- LaNiZn (P-62m), (10-10) surface, 6.2 Å film: GGA-PBEsol surface energy γ 1.30 J m⁻²
- MoSSe (P-6m2), Br_S, 1 of 8 replaced: PBE+D3(BJ) cell length a 3.225 Å, c-axis lattice parameter 12.47 Å, average distance from the dopant site to its 3 nearest neighbors 2.646 Å, change in average atomic volume 1.677 %